r2SCAN meta-GGA gives an O atom (bonded to 2 In and 2 Zn; 3.10 Å from the defect) at an O vacancy holding one H (charge +1; as H on metal; the missing O was bonded to 2 In and 2 Zn; nearest metals Zn at 1.9 Å, In at 2.1 Å, In at 2.2 Å, Zn at 2.3 Å and Zn at 3.0 Å) in amorphous oxide of In and Zn in the atomic ratio 1:1 (remark: not checked against measurements; a learned potential made the glass; without the cell's charged background, about 0.2 eV higher per unit of positive charge; with the core hole its sign may differ) an initial-state O 1s core-level binding energy shift relative to the O average in the defect-free film of -0.01 eV and an O 1s binding energy shift without final-state effects, relative to the same atom in the absence of the defect of 0.06 eV.
r²SCAN+rVV10 gives an N atom (in a molecule with no bond to the surface; bonded to 2 C and Si; accepting an H bond from O) of intact adsorbed SiH3(NiPr2) on amorphous InGaZnO4 with 6.9 OH per nm² (coverage 0.86 per nm²) (remark: one small patch, and a learned potential made the glass; the surface is metastable, as it has a lower form) a d_N-C of 1.49 Å, a d_N-Si of 1.76 Å, an accepted H-bond length (H···acceptor, O donor) of 1.78 Å and a height relative to the topmost heavy atom of the surface before adsorption of 1.2 Å.